DFT results

Crystal & Symmetry & Theory & Energy of formation [eV per atom] \\
\hline
Mg2MnNCl3 & P3m1 & DFT-r2SCAN & -1.54 \\
triclinic Cu$_{5}$Cs$_{18}$O$_{6}$Te$_{6}$ & P$\bar{1}$, triclinic & DFT-r2SCAN & -1.15 \\
cubic PtGeTe & P2$_{1}$3, cubic & DFT-r2SCAN & -0.48 \\
Rb2CuF4 & Cmce & DFT-PBE & -2.27 \\
orthorhombic HfCsF$_{5}$ & Pnma, orthorhombic & DFT-r2SCAN & -3.84 \\
Er2WOs3 & P63/mmc & DFT-PBE & -0.30 \\
cubic PtTi$_{6}$Ge & Pm$\bar{3}$, cubic & DFT-PBEsol & -0.58 \\
CaPt2B & P6222 & DFT-r2SCAN & -0.87 \\
LaCo2Al9 & P6/mmm & DFT-r2SCAN & -0.42 \\
orthorhombic Ga$_{2}$Mg$_{4}$Y$_{2}$Si & Amm2, orthorhombic & DFT-r2SCAN & -0.43 \\
rhombohedral ZrMgF$_{6}$ & R$\bar{3}$, rhombohedral & r2SCAN0 & -4.09 \\
triclinic GaMn$_{2}$Li$_{2}$Te$_{5}$ & P1, triclinic & DFT-r2SCAN & -0.65 \\